DFT results

TaPt3 (#11), r2SCAN structure, axes a < b < c by PBEsol + Boltzmann transport with a constant relaxation time (remark: the same calculation in r2SCAN missed its lab check on Hall coefficients for a constant mean free path; a component's sign depends on the scattering that is assumed; so anisotropic that a polycrystal's value can lie far from the mean) → orientationally averaged weak-field ordinary Hall coefficient at 295 K -1.05 ×10⁻¹⁰ m³/C